DFT results

Cs2PoSe3 (Cm) by r2SCAN, static, by perturbation theory -> powder-averaged static SHG coefficient 61.65 pm/V, maximum static SHG coefficient for parallel polarizations 143.54 pm/V
NaGeTaO$_5$ (C2/c) by r2SCAN -> optical dielectric constant 3.71
NaPd$_3$H$_2$ (P4/mmm) by r2SCAN -> magnetic moment per atom 0.0 μB per atom
LiMoBeB3 (P3m1) by r2SCAN -> mean atomic volume 10 Å³ per atom